{"compound": "N1 Nd1", "space_group": "P6_3mc", "method": "LDA", "maximum longitudinal piezoelectric stress coefficient [C/m2]": 3.27, "maximum longitudinal piezoelectric strain coefficient [pC/N]": 41.3, "piezoelectric voltage coefficient g33 along the direction of its maximum [mV m/N]": 119.1, "largest shear piezoelectric strain constant [pC/N]": 44.0, "hydrostatic piezoelectric coefficient dh [pC/N]": 10.3, "largest squared coupling factor of the longitudinal thickness mode [%]": 27.7}
{"compound": "As1 Li1 O4 Sr1", "space_group": "P31c", "method": "r²SCAN", "maximum longitudinal piezoelectric stress coefficient [C/m2]": 0.19, "maximum longitudinal piezoelectric strain coefficient [pC/N]": 2.6, "piezoelectric voltage coefficient g33 along the direction of its maximum [mV m/N]": 38.7, "largest shear piezoelectric strain constant [pC/N]": 5.2, "hydrostatic piezoelectric coefficient dh [pC/N]": 0.3, "largest squared coupling factor of the longitudinal thickness mode [%]": 0.5}
{"compound": "Cs1 F2 Nb1 O2", "space_group": "Pc", "method": "PBEsol", "maximum longitudinal piezoelectric stress coefficient [C/m2]": 4.19, "maximum longitudinal piezoelectric strain coefficient [pC/N]": 133.2, "piezoelectric voltage coefficient g33 along the direction of its maximum [mV m/N]": 161.4, "largest shear piezoelectric strain constant [pC/N]": 294.2, "hydrostatic piezoelectric coefficient dh [pC/N]": 21.5, "largest squared coupling factor of the longitudinal thickness mode [%]": 48.6}
{"compound": "SiO2", "space_group": "Cc", "method": "PBEsol", "maximum longitudinal piezoelectric stress coefficient [C/m2]": 0.13, "largest squared coupling factor of the longitudinal thickness mode [%]": 0.9, "maximum thickness-shear electromechanical coupling coefficient k² [%]": 1.8, "highest e31,f of a substrate-clamped film [C/m2]": 0.16, "maximum energy harvesting figure of merit e31,f²/ε [GPa]": 0.7}
{"compound": "Ba1 Cd1 S4 Si1", "space_group": "Ama2", "method": "r²SCAN+rVV10", "maximum longitudinal piezoelectric stress coefficient [C/m2]": 0.22, "maximum longitudinal piezoelectric strain coefficient [pC/N]": 4.5, "piezoelectric voltage coefficient g33 along the direction of its maximum [mV m/N]": 60.2, "largest shear piezoelectric strain constant [pC/N]": 9.5, "hydrostatic piezoelectric coefficient dh [pC/N]": 3.7, "largest squared coupling factor of the longitudinal thickness mode [%]": 1.0}
{"compound": "Cl1 H1 O1 Zn1", "space_group": "Pna2_1", "method": "PBEsol", "maximum longitudinal piezoelectric stress coefficient [C/m2]": 0.26, "hydrostatic piezoelectric coefficient dh [pC/N]": 8.1, "largest squared coupling factor of the longitudinal thickness mode [%]": 5.1, "highest e31,f of a substrate-clamped film [C/m2]": 0.27, "maximum energy harvesting figure of merit e31,f²/ε [GPa]": 1.3}
{"compound": "MgNiP2O7", "space_group": "P21", "method": "r²SCAN+U", "maximum longitudinal piezoelectric stress coefficient [C/m2]": 0.39, "maximum longitudinal piezoelectric strain coefficient [pC/N]": 3.6, "largest shear piezoelectric strain constant [pC/N]": 9.7, "hydrostatic piezoelectric coefficient dh [pC/N]": 3.7, "minimum principal strain per unit electric field along the polar axis [pC/N]": 0.5, "highest e31,f of a substrate-clamped film [C/m2]": 0.40}
{"compound": "Ag2AlBSe4", "space_group": "I-4", "method": "r²SCAN", "maximum longitudinal piezoelectric stress coefficient [C/m2]": 0.32, "highest e31,f of a substrate-clamped film [C/m2]": 0.55, "hydrostatic piezoelectric coefficient dh [pC/N]": 0.0}